Calculated properties

When SrZrO₃ [R3c] is calculated with r²SCANh, the calculated band gap is 5.1 eV.